Calculated properties

r²SCAN gives MnPd2Cu3 intermetallic in Fddd, #70 a formation energy per atom of -0.20 eV per atom.
r2SCAN+U predicts that francium thallium molybdenum fluoride (Fr2TlMo3F12) in R-3m, #166 has a formation energy per atom of -2.78 eV per atom.
r2SCAN+rVV10 predicts that cesium praseodymium protactinium selenide (Cs2Pr2PaSe6) in C2/m, #12 has a formation energy per atom of -1.92 eV per atom.
r2SCAN+U gives rubidium plutonium vanadium oxide (RbPuV2O8) in C2/m, #12 a formation energy per atom of -2.56 eV per atom.
r2SCAN+U gives rubidium vanadium fluoride (Rb2VF6) in Immm, #71 a formation energy per atom of -3.16 eV per atom.
r²SCAN gives copper chromium hafnium selenide (Cu2Cr3HfSe8) in R-3m, #166 a formation energy per atom of -0.86 eV per atom.
r²SCAN predicts that YInO3 (yttrium indium oxide) in R-3c, #167 has a formation energy per atom of -2.70 eV per atom.
r2SCAN+U predicts that quadruple perovskite DyCu3Fe4O12 in Im-3 has a formation energy per atom of -1.57 eV per atom.